When the reaction C2H5O* → C2H5* + O* at a full inhibitor layer of ethanol (bound by EtOH → C2H5O* + ½ H2; 4.7 per nm²) on bare Cu(111) slab (1.48 nm² surface unit cell) is calculated with r²SCAN+rVV10, the Bader atomic charge of the Cu atom taking part in the reaction, at the transition state is 0.31 e, the Bader atomic charge of the C atom taking part in the reaction, at the transition state is -0.01 e and the Bader atomic charge of the O atom taking part in the reaction, at the transition state is -0.95 e.

We ran r²SCAN-D4//ωB97X-D3(BJ) on electron-impact cracking of SiCl2Br2 gas to SiCl2Br⁺ + Br + 2e⁻ (remark: not checked against measurements) and found that its thermochemical threshold at 0 K is 11.64 eV.

When H at an interstitial site in InP (in the q = -1 charge state) is calculated with r²SCAN (remark: rough, as an atom is too loosely held to be harmonic), the H–In bond-stretching stiffness for each of the 2 In atoms closest to H is 0.0 eV/Å², the H–In stretching force constant for the 3rd nearest In atom is -0.8 eV/Å², the k_stretch(H–In) for the 4th nearest In is -0.7 eV/Å², the H–P stretching force constant for the nearest P atom is 1.3 eV/Å², the radial force constant kr between H and each of the 2nd to 5th closest neighbouring P atoms is 1.1 eV/Å² and the k_stretch(H–P) for the 6th nearest P is 0.7 eV/Å².

We ran PBEsol on HSE06 geometries on the complex formed by Ti-site Al and an O vacancy defect in rutile (TiO2) (charge 0, spin 1/2, about C1 symmetry, nucleus: Ti with 6 O at 1.99 to 2.08 Å, with the most spin) (remark: hardly checked against measurements for such a metal; much of the isotropic part may be the PAW potential's error; the orbital term is left out, and may be large) and found that its ⁴⁷Ti isotropic hyperfine coupling constant is 13.7 MHz.

We ran B3LYP-D4/C-PCM with no outer waters on aqueous C6H8N3O2⁻ (singlet, protonated at ring N; ligand, in any protonation state: L-histidinate) and found that its N–H bond length of the H with the most positive partial charge is 1.027 angstrom and its zero-point vibrational energy is 387.1 kJ mol⁻¹.

We ran optB88-vdW//PBE0-D3(BJ) on the gas-phase reaction Al(N(CH3)2)(C2H5)2 → Al(N(CH3)2) + CH3CH2CH2CH3 (remark: not checked against measurements) and found that its reaction enthalpy at 298 K is 89.3 kJ mol⁻¹.

When an O atom (bonded to 3 In and 1 Ga; 3.27 Å from the defect) at interstitial H (charge -1; as a hydroxyl; nearest metals Zn at 2.4 Å, In at 2.7 Å, Zn at 2.8 Å, In at 2.9 Å and In at 2.9 Å) in low-density amorphous InGaZnO4 (5.24 g/cm³) is calculated with LAK on r²SCAN geometries (remark: such values missed their lab check; a learned potential made the glass; it may ionize in a larger cell; metals trap two of the electrons, and in HSE06 such forms are almost never as stable as charge +1), the ¹⁷O QCC (C_Q) is 2.27 MHz.

When a Si substitutional in Ir (Fm-3m) is calculated with r²SCAN + defect scattering theory, the dρ_0/dc (c → 0) is 3.99 μΩ cm per at.%.

When an isolated Li⁰–S⁰ atom pair (interaction energy as a fraction of the bare internuclear repulsion, lowest state identified) is calculated with scalar-relativistic r²SCAN (remark: not checked against measurements), the screening function χ at an internuclear separation of 1.2 Å is 0.0123, the screening function χ at an internuclear separation of 1.3 Å is 0.00732, the screening function χ at an internuclear separation of 1.4 Å is 0.00323, the screening function χ at an internuclear separation of 1.5 Å is -1.34e-05 and the screening function χ at an internuclear separation of 1.6 Å is -0.00253.

When the gas-phase reaction Pb(NMe2)2 → PbH(NMe2) + MeN=CH2 is calculated with CCSD(T)//PBE0-D3(BJ) (remark: not checked against measurements), the HTS − H_reactants at 298 K, single step is 126.8 kJ mol⁻¹.

We ran r²SCAN with HSE06 band edges on an Y substitutional in Si (remark: not converged with the cell's size; a charge may not be stable; unreliable, as a larger cell changes the relaxation energy greatly; this method missed its lab check on levels) and found that its mean phonon energy ħω for hole capture at q = -1 is 25 meV.

We ran r²SCAN-D4//ωB97X-D3(BJ) on the gas-phase dissociative ionization e⁻ + RuBr2(CO) → RuBr2 + CO⁺ + 2 e⁻ (remark: not checked against measurements) and found that its thermochemical threshold at 0 K is 15.63 eV.

When gaseous CrF5⁻ (triplet, anion of: chromium pentafluoride) is calculated with ωB97X-D3(BJ), the zero-point energy EZP is 0.310 eV, the lowest harmonic vibrational wavenumber is 142 cm-1 and the largest harmonic wavenumber is 755 cm-1.

We ran r²SCAN+rVV10 on the reaction Si-C + HF → Si-F + H-C of one molecule with one Si-C bond in hydrogenated amorphous silicon carbonitride (a-SiCN:H, 39 at.% H, Si36N22C28H54 cell) (lowest of all such bonds tested) (remark: barely checked against measurements; the glass is a bond-switching model; probably about 0.2 eV too low, to judge by coupled cluster on molecules) and found that its barrier height ΔE‡ relative to the infinitely separated molecule and glass is 0.18 eV.

We ran r²SCAN molecular dynamics on the recoil ejection of O from the surface of bare α-Al2O3(0001) (kick 25° from the outward normal at a random open azimuth to the O atom, which has 3 O-Al bonds to the surface and lies 0.14 Å below the highest atom, 1.37 nm² cell at 0 K, one trajectory after a recoil of 14.09 eV) and found that its potential energy change at 44.97 fs is 9.19 eV, its potential energy change at 55.71 fs is 10.26 eV, its potential energy change at 69.5 fs is 10.89 eV and its potential energy change at 86.57 fs is 10.98 eV.

When a top Zn atom (originally bonded to 4 Cl) carrying 1 N2H4 on delta-ZnCl2 (100) (surface unit cell of 1.82 nm²) is calculated with r²SCAN+rVV10, the Bader charge on Zn is 1.21 e, the total ligand charge by Bader partitioning is 0.15 e, the displacement of the Zn atom away from the surface is 0.44 angstrom, the d_min(Zn–surface) is 2.37 angstrom and the number of bonds anchoring the zinc atom to the surface that remain is 4.

When the reaction Mo((CH3)3CN)N* → Mo((CH3)3CN)* + N* on Mo/N-terminated β-Mo2N(001) is calculated with harmonic transition-state theory on optB88-vdW//rev-vdW-DF2 (remark: the same calculation in rev-vdW-DF2 missed its lab check on barriers; the program warned about an electronic state), the log10 kf(200 °C) in s⁻¹ is 1.9, the log10 kf(300 °C) in s⁻¹ is 3.9, the log10 kf(400 °C) in s⁻¹ is 5.3 and the log10 of the reverse rate constant in s⁻¹ at 300 °C, per site at unit coverages is 6.5.

When the reaction InCH3(g) → InCH3* (adsorption of a growth species) on clean AlN(10-10) (1.23 nm² cell) is calculated with r²SCAN+rVV10 (remark: not checked against measurements), the adsorption energy E_ads (negative if bound) is -2.19 eV.

We ran rev-vdW-DF2//r²SCAN+rVV10 on the reaction N(surface) + 3 HF(g) → 3 F(surface) + NH3(g) on restructured bare (0001)-oriented beta-Si3N4 surface after exchanging 0.7 × 10¹⁴ N atoms/cm² for 3 F apiece (surface unit cell of 1.50 nm²) (remark: not checked against measurements; a rebuilt layer, which a real surface needn't reach; its edge-sharing tetrahedra may be unusually reactive) and found that its mean energy change of the reaction on going from zero to this coverage is -7.42 eV.

We ran GGA-PBEsol on the surface step with line direction [010] on the (100) plane of Mo (Im-3m) (unreconstructed, monatomic step, from vicinal (901), terrace width 14.1 Å) and found that its E_step(unrelaxed) − E_step(relaxed) per step period is 117 meV, its excess broken bonds over the flat terrace per repeat unit of the step edge (bond length ≤ 3.25 Å) is 1, its unit cell length along the step edge is 3.13 angstrom and its step height is 1.56 angstrom.

We ran r²SCAN on an O atom (of a hydroxyl; neighbours Ga at 1.86 Å (which has 4 O), Zn at 2.14 Å (5 O); H at 0.979 Å; 0.98 Å from the defect) at interstitial H (charge -1; as a hydroxyl; nearest metals Ga at 2.3 Å, Zn at 2.5 Å, Zn at 2.8 Å, Zn at 2.9 Å and Zn at 3.0 Å) in gallium zinc oxide (amorphous, 1 Ga per 1 Zn) (remark: such values missed their lab check; a learned potential made the glass; metals trap two of the electrons, and in HSE06 such forms are almost never as stable as charge +1; includes a lasting rearrangement of the glass) and found that its ¹⁷O QCC (C_Q) is 6.80 MHz and its electric-field-gradient (EFG) asymmetry η is 0.67.

We ran optB88-vdW//rev-vdW-DF2 on CCHN* → CHC* + N* on Al/Ni-terminated NiAl(110) (remark: not checked against measurements) and found that its energy of reaction with all species adsorbed separately is -0.09 eV.

When the binding of F⁻ to [SnF(H2O)3]⁺ in water to give [SnF2(H2O)] and 2 H2O is calculated with r²SCAN-D4/SMD//B3LYP-D4 with no outer waters (remark: the same calculation in ωB97M-V/SMD missed its lab check; the method's mean absolute error on like measurements is 8.8 log units), the base-10 logarithm of the binding constant K at 25 °C is 20.5.

We ran r²SCAN on the complex formed by Hf-site In and O-site S in monoclinic HfO2 (charge +3, at a 4-fold site of O, C1 symmetry, local vibrational mode: the 2nd highest of 2, mainly a stretch of O-S) (remark: its lab check passed, but had no case like this; may lie within the host's longitudinal optical band) and found that its harmonic wavenumber is 830 cm-1.

When the aqueous cleavage of the Si-N bond of Si(SiH3)(NH2)2-NHSiH3 (a cluster model of silicon-rich nitride) by H3PO4 (explicit solvation by 3 further H2O, 1 mol dm⁻³ etchant, by an associative mechanism) is calculated with r²SCAN-D4/SMD//B3LYP-D4 (remark: this method missed its lab check; probably overstates the barrier, as another protonated group would leave first; ωB97M-V's Si-N barriers are far below those from measured etch rates), the ΔG‡ at 25 °C (maximum rise in G from the reactants or any prior minimum) is 58.6 kJ mol⁻¹ and the log10 of the reaction rate per bond in 1/s from the Eyring equation at 25 °C with 1 M etchant is 2.5.

When GaAs (F-43m) with B on 6.25% of the Ga sites (1.4×10²¹ cm⁻³) (periodic array of neutral dopants, at the undoped r2SCAN lattice, no spin-orbit coupling) is calculated with HSE06 on r²SCAN geometries (remark: not checked against measurements), the L-valley offset from the conduction band edge in the undoped material is 0.414 eV and the doping-induced shift of the L valley relative to the conduction band edge is 0.041 eV.

We ran RPBE//rev-vdW-DF2 on CHC on Al-terminated Al3Ta(110) (remark: the same calculation in rev-vdW-DF2 missed its lab check) and found that its ΔE_form (ref. CH4(g) and H2(g)) is 3.83 eV.

When TaF5 + HI → TaF4I + HF (gas-phase protonolysis) is calculated with ωB97X-D3(BJ), the entropy of the singlet transition state relative to the separated reactants at 298 K and 1 bar is -140.0 J/(mol K) and the zero-point vibrational energy contribution to the enthalpy of activation from separated reactants along the singlet path is -0.2 kJ mol⁻¹.

When the complex formed by Si-site Mg and a C vacancy defect in 4H-SiC (hk configuration, C(h) and Si(k) sites, total magnetic moment 0 μ_B for q = 0 and 1 μ_B for q = -1) is calculated with HISS (remark: such barriers missed their lab check, and real ones can be far lower), the activation barrier for capture of an electron at charge 0, Marcus model is 0.17 eV and the Marcus activation energy for hole capture by the defect in charge state -1 is 2.08 eV.

When (benzene)(1,3-cyclohexadiene)ruthenium adsorbed on amorphous SiO2 with 4.1 OH/nm² (1.45 nm² surface unit cell) is calculated with transition-state theory on r²SCAN+rVV10 (remark: not checked against measurements; one patch of a glass that a learned potential made; the slab has a lower form), the Ea(molecular desorption, 250 °C) in the Arrhenius rate law is 0.95 eV, the lg(A/s⁻¹) for desorption of the undissociated molecule, T = 250 °C is 17.9, the log10(k_des/s⁻¹) for molecular desorption at 150 °C is 6.6, the log10(k_des/s⁻¹) for molecular desorption at 250 °C is 8.8, the log10(k_des/s⁻¹) for molecular desorption at 350 °C is 10.2 and the log10(k_des/s⁻¹) for molecular desorption at 450 °C is 11.2.

When interstitial H in amorphous In-Ga-Zn oxide (In:Ga:Zn = 2:3:1) (174-atom sample no. 3) is calculated with r²SCAN + transition-state theory (remark: a learned potential made the glass; the activation energy is too high, to judge by measurements), the activation energy for defect diffusion (charge +1, 100–400 °C) is 1.03 eV and the lg(D0 / cm² s⁻¹), charge state +1, Arrhenius fit over 100–400 °C is -2.3.

We ran harmonic transition-state theory on RPBE//rev-vdW-DF2 on the surface reaction CCCHO_ads → CCCO_ads + H_ads on single-crystal Rh(211) and found that its log10 kf(200 °C) in s⁻¹ is 12.5, its log10 kf(300 °C) in s⁻¹ is 12.6, its log10 kf(400 °C) in s⁻¹ is 12.8 and its log10 of the reverse rate constant in s⁻¹ at 300 °C, per site at unit coverages is 5.3.